DFT results

With rev-vdW-DF2, we obtain for Nb2SiTe4 in P21/c a magnetization M of 0.00 μB/atom.

Calculations on RhTe$_2$ (rhodium ditelluride) in Pnma, no. 62 with r²SCAN, from the Fermi surface yield a ⟨ħω_p⟩ of 2.15 eV.

Calculations on a (11$\bar{2}$3) slab of Cu$_2$S (copper(I) sulfide) in P6$_3$/mmc, no. 194 with r²SCAN+rVV10 yield an E$_{surf}$ of 0.31 J/m².

With the bands' velocities (r²SCAN, with PBEsol's spin-orbit correction), we obtain for ScHfN$_2$ (scandium hafnium nitride) in I4$_1$/amd, no. 141 a plasma frequency (r2SCAN, with any SOC correction) of 6.75 eV.